Simulation summary

When the 2H delafossite cuprous aluminate (10-10) surface (slab thickness = 12.3 Å) is calculated with HSE06, the ionization potential (IP) is 5.49 eV.
When the VBiO$_{3}$ (100) surface in Pnma, #62 (slab thickness = 11.2 Å) is calculated with HSE06 (remark: doubtful: this k-mesh is coarse for a metal), the ionization potential (IP) is 4.93 eV.